## InZn₂LaMg (100) [I4̄m2], thickness t = 4.4 Å
HSE results
workfunction: 3.4 eV

## Sn₃GeSi₂ (010) [Cm], 4.2 Å thick hydrogen-passivated film
HSE results
computed minimum vertical band gap: 2.467 eV

## Cd4SnSe5 [I4/mmm], (001) surface, 14.2 Å film
r²SCAN results
surface energy per unit area: 0.4 J m-2

## Ni₂B (dinickel boride) [I4/mcm], Na_Ni defect, site fraction 1/16
HSE results
remark: doubtful: it includes the strain energy of another functional's geometry
substitution energy E_sub: 2.6 eV

## ordered Sn₀.₁₈₇₅Ge₀.₆₈₇₅Si₀.₁₂₅ [P3m1]
HISS results
computed energy gap between occupied and unoccupied states: 0.069 eV

## PtCa₂P (010) [Amm2], thickness t = 8.6 Å
r²SCAN results
D(E) averaged from about 0.2 eV below to about 0.2 eV above EF: 0.440 states/eV per atom

## Al₂Ru₃Cr [Cmmm]
OFR2 results
D(E) averaged from about 0.4 eV below to about 0.4 eV above EF: 0.623 states/eV per atom
spin polarisation near the Fermi level: 41.13 %
largest atomic spin magnetic moment: 1.128 μ_B

## HgBe₃TeS₃ [R3m]
HSE results
computed energy band gap: 1.8 eV